First-principles data

| Formula | Space group | Method | Calculated energy band gap [eV] |
|---|---|---|---|
| NaH<sub>3</sub>S<sub>2</sub>O<sub>8</sub> | P1 | DD-r²SCANH | 11.12 |